DFT results

Crystal & System & Method & Remark & Result \\
\hline
GaN & arsenic–vacancy defect pair (As(N)–V(N)), in the q = +3 charge state & r2SCAN meta-GGA & - & Bader effective charge of an individual Ga atom at a distance of 3.7 Å from the defect center 1.51 e; Bader effective charge of an individual N atom at a distance of 3.9 Å from the defect center -1.60 e; q_Bader(N) averaged over 2 atoms 4.1 Å from the defect center -1.58 e; q_Bader(N) averaged over 2 atoms 4.5 Å from the defect center -1.59 e \\
hydrogenated amorphous carbon (a-C:H) with 36% H (modelled as C96H54) & one NO molecule, at one cell's lowest site, centred 2.84 Å from the nearest atom of the undisturbed glass, closest contact N to H 2.58 Å, at rest & r²SCAN+rVV10 & the glass is a bond-switching model; the search can miss sites where the gas takes an electron or reacts & highest harmonic frequency of the guest (host atoms fixed) 1860 cm⁻¹; 2nd highest guest harmonic frequency in the frozen-host approximation 100 cm⁻¹; 3rd highest harmonic frequency from the guest-only partial Hessian 90 cm⁻¹; ω_harm of the guest (4th highest mode, fixed host) 60 cm⁻¹; ω_harm of the guest (5th highest mode, fixed host) 40 cm⁻¹ \\